{"formula": "Mn5GeSi2", "sg": "Amm2", "xc": "r²SCAN", "Si 3p PDOS per atom integrated over occupied states": 3.2, "occupied Si 3p band centre relative to E_F [eV]": -4.24}
{"formula": "La3Ti2O7", "sg": "Fmmm", "xc": "r²SCAN+U", "La 5d PDOS per atom integrated over occupied states": 1.2, "occupied La 5d band centre relative to E_F [eV]": -5.84, "La 4f PDOS per atom integrated over occupied states": 0.3, "occupied La 4f band centre relative to E_F [eV]": -3.86, "Ti 3d PDOS per atom integrated over occupied states": 2.2, "occupied Ti 3d band centre relative to E_F [eV]": -4.47}
{"formula": "Ir2Ge3", "sg": "R-3c", "xc": "r²SCAN", "Ir 5d PDOS per atom integrated over occupied states": 8.0, "occupied Ir 5d band centre relative to E_F [eV]": -3.57, "Ge 4s PDOS per atom integrated over occupied states": 1.5, "occupied Ge 4s band centre relative to E_F [eV]": -9.02, "Ge 4p PDOS per atom integrated over occupied states": 2.5, "occupied Ge 4p band centre relative to E_F [eV]": -3.90}
{"formula": "RbAcSn2Br8", "sg": "P-1", "xc": "r²SCAN+rVV10", "Rb 4p PDOS per atom integrated over occupied states": 6.0, "mean energy of the filled rubidium 4p states measured from the valence band edge [eV]": -9.63, "Ac 6d PDOS per atom integrated over occupied states": 1.6, "Ac 5f PDOS per atom integrated over occupied states": 0.4, "mean energy of the filled actinium 5f states measured from the valence band edge [eV]": -1.59, "Sn 5s PDOS per atom integrated over occupied states": 1.9}
{"formula": "Fr2NbSCl5", "sg": "I4mm", "xc": "r²SCAN+rVV10", "Nb 4d PDOS per atom integrated over occupied states": 3.6, "S 3p PDOS per atom integrated over occupied states": 4.5, "mean energy of the filled sulfur 3p states measured from the valence band edge [eV]": -0.85, "Cl 3p PDOS per atom integrated over occupied states": 5.5, "mean energy of the filled chlorine 3p states measured from the valence band edge [eV]": -1.75}
{"formula": "FrRuCl6", "sg": "R-3m", "xc": "r²SCAN+rVV10", "Ru 4d PDOS per atom integrated over occupied states": 6.0, "mean energy of the filled ruthenium 4d states measured from the valence band edge [eV]": -3.84, "Cl 3p PDOS per atom integrated over occupied states": 5.3, "mean energy of the filled chlorine 3p states measured from the valence band edge [eV]": -1.80}
{"formula": "HfP2O6F2", "sg": "P-3m1", "xc": "r²SCAN+rVV10", "F 2p PDOS per atom integrated over occupied states": 5.5, "mean energy of the filled fluorine 2p states measured from the valence band edge [eV]": -4.88}
{"formula": "Li2SrSnO4", "sg": "I-42m", "xc": "r²SCAN", "Sn 5s PDOS per atom integrated over occupied states": 0.7, "mean energy of the filled tin 5s states measured from the valence band edge [eV]": -5.06, "Sn 5p PDOS per atom integrated over occupied states": 1.0, "mean energy of the filled tin 5p states measured from the valence band edge [eV]": -2.53, "O 2p PDOS per atom integrated over occupied states": 5.2, "mean energy of the filled oxygen 2p states measured from the valence band edge [eV]": -1.19}
{"formula": "CsTi3Bi5", "sg": "P6/mmm", "xc": "r²SCAN+rVV10", "Cs 5p PDOS per atom integrated over occupied states": 6.0, "occupied Cs 5p band centre relative to E_F [eV]": -9.62, "Ti 3d PDOS per atom integrated over occupied states": 3.0, "occupied Ti 3d band centre relative to E_F [eV]": -1.28, "Bi 6s PDOS per atom integrated over occupied states": 1.8, "occupied Bi 6s band centre relative to E_F [eV]": -10.90}
{"formula": "Rb2HgCdF6", "sg": "Fm-3m", "xc": "r²SCAN", "Rb 4p PDOS per atom integrated over occupied states": 6.0, "mean energy of the filled rubidium 4p states measured from the valence band edge [eV]": -8.76, "Hg 5d PDOS per atom integrated over occupied states": 9.9, "mean energy of the filled mercury 5d states measured from the valence band edge [eV]": -4.10, "Cd 4d PDOS per atom integrated over occupied states": 9.9, "mean energy of the filled cadmium 4d states measured from the valence band edge [eV]": -5.70}
{"formula": "CuCo4S8", "sg": "F-43m", "xc": "r²SCAN", "Cu 3d PDOS per atom integrated over occupied states": 9.5, "occupied Cu 3d band centre relative to E_F [eV]": -2.98, "Co 3d PDOS per atom integrated over occupied states": 7.6, "occupied Co 3d band centre relative to E_F [eV]": -1.88, "S 3p PDOS per atom integrated over occupied states": 4.5, "occupied S 3p band centre relative to E_F [eV]": -3.73}
{"formula": "ZnGaAl4", "sg": "Cmcm", "xc": "r²SCAN", "Zn 3d PDOS per atom integrated over occupied states": 9.9, "occupied Zn 3d band centre relative to E_F [eV]": -7.90, "Ga 4s PDOS per atom integrated over occupied states": 1.2, "occupied Ga 4s band centre relative to E_F [eV]": -5.71, "Ga 4p PDOS per atom integrated over occupied states": 2.0, "occupied Ga 4p band centre relative to E_F [eV]": -3.61}
{"formula": "Cs2Be3S4", "sg": "Ibam", "xc": "r²SCAN", "Cs 5p PDOS per atom integrated over occupied states": 5.9, "mean energy of the filled cesium 5p states measured from the valence band edge [eV]": -7.90, "S 3p PDOS per atom integrated over occupied states": 4.8, "mean energy of the filled sulfur 3p states measured from the valence band edge [eV]": -1.79}
{"formula": "lead metagermanate (PbGeO3)", "sg": "R-3", "xc": "r²SCAN", "Pb 6s PDOS per atom integrated over occupied states": 1.8, "mean energy of the filled lead 6s states measured from the valence band edge [eV]": -5.41, "Pb 6p PDOS per atom integrated over occupied states": 1.0, "mean energy of the filled lead 6p states measured from the valence band edge [eV]": -2.91, "Ge 4s PDOS per atom integrated over occupied states": 0.5, "mean energy of the filled germanium 4s states measured from the valence band edge [eV]": -7.74}
{"formula": "CaMgIr4", "sg": "F-43m", "xc": "r²SCAN", "Ir 5d PDOS per atom integrated over occupied states": 8.1, "occupied Ir 5d band centre relative to E_F [eV]": -2.94}
{"formula": "ZrTa2B4", "sg": "Immm", "xc": "r²SCAN", "Zr 4d PDOS per atom integrated over occupied states": 3.0, "occupied Zr 4d band centre relative to E_F [eV]": -3.98, "Ta 5d PDOS per atom integrated over occupied states": 3.9, "occupied Ta 5d band centre relative to E_F [eV]": -3.40, "B 2p PDOS per atom integrated over occupied states": 2.5, "occupied B 2p band centre relative to E_F [eV]": -4.84}